Ag2GeSeS2 [Cmc21] | r2SCAN meta-GGA | rms vibrational amplitude of silver along a single axis at T = 0 K 0.060 Å | rms vibrational amplitude of germanium along a single axis at T = 0 K 0.044 Å | rms vibrational amplitude of selenium along a single axis at T = 0 K 0.048 Å | rms vibrational amplitude of sulfur along a single axis at T = 0 K 0.057 Å
YTa7O19 [P-6c2, No. 188] | r2SCAN meta-GGA | rms vibrational amplitude of yttrium along a single axis at T = 0 K 0.040 Å | rms vibrational amplitude of tantalum along a single axis at T = 0 K 0.028 Å | rms vibrational amplitude of oxygen along a single axis at T = 0 K 0.056 Å
Mg14ZnCoO16 [P4/mmm, No. 123] | r2SCAN+U | rms vibrational amplitude of magnesium along a single axis at T = 0 K 0.047 Å | rms vibrational amplitude of zinc along a single axis at T = 0 K 0.039 Å | rms vibrational amplitude of cobalt along a single axis at T = 0 K 0.038 Å | rms vibrational amplitude of oxygen along a single axis at T = 0 K 0.051 Å
Y2ZrS5 [Pnma, No. 62] | r2SCAN meta-GGA | rms vibrational amplitude of yttrium along a single axis at T = 0 K 0.040 Å | rms vibrational amplitude of zirconium along a single axis at T = 0 K 0.037 Å | rms vibrational amplitude of sulfur along a single axis at T = 0 K 0.049 Å
CaV3O7 [Pnma, No. 62] | r2SCAN+U | rms vibrational amplitude of calcium along a single axis at T = 0 K 0.048 Å | rms vibrational amplitude of vanadium along a single axis at T = 0 K 0.038 Å | rms vibrational amplitude of oxygen along a single axis at T = 0 K 0.060 Å
antiperovskite Ca3SbN | r2SCAN meta-GGA | rms vibrational amplitude of calcium along a single axis at T = 0 K 0.052 Å | rms vibrational amplitude of antimony along a single axis at T = 0 K 0.039 Å | rms vibrational amplitude of nitrogen along a single axis at T = 0 K 0.058 Å
LiBiPd2O4 [P4/nmm, No. 129] | r2SCAN meta-GGA | rms vibrational amplitude of lithium along a single axis at T = 0 K 0.078 Å | rms vibrational amplitude of bismuth along a single axis at T = 0 K 0.031 Å | rms vibrational amplitude of palladium along a single axis at T = 0 K 0.034 Å | rms vibrational amplitude of oxygen along a single axis at T = 0 K 0.053 Å
InO(OH) [Pmn2_1, No. 31] | r2SCAN meta-GGA | rms vibrational amplitude of indium along a single axis at T = 0 K 0.033 Å | rms vibrational amplitude of oxygen along a single axis at T = 0 K 0.055 Å | rms vibrational amplitude of hydrogen along a single axis at T = 0 K 0.116 Å